Formula; Case; Functional; WBI of the Si–Sb bond to the leaving group; IAO charge on the central Si atom [e]; IAO charge on the leaving Sb [e]
the second transition state in the aqueous oxidation of the Si-Sb bond of SiH2(OH)-SbH2 (a cluster model of antimony-doped silicon) by peracetic acid; "3 further explicit waters, etchant at 1 mol/L, multistep oxidation; at this point: H transfer"; ωB97M-V/SMD//B3LYP-D4; 0.75; 1.00; 1.18